{"formula": "amorphous InGaZnO4 of low density (4.75 g/cm³)", "case": "O atom (bonded to 1 In, 1 Ga and 1 Zn; 2.76 Å from the defect) at an O vacancy holding two H (charge 0; as two H on metals; the missing O was bonded to 2 In, 1 Ga and 1 Zn; nearest metals In at 2.0 Å, Ga at 2.3 Å, In at 2.5 Å, Zn at 2.5 Å and Zn at 3.4 Å)", "xc": "DFT (r2SCAN)", "remark": "such values missed their lab check; a learned potential made the glass", "¹⁷O C_Q [MHz]": 5.07, "quadrupole asymmetry parameter η": 0.07}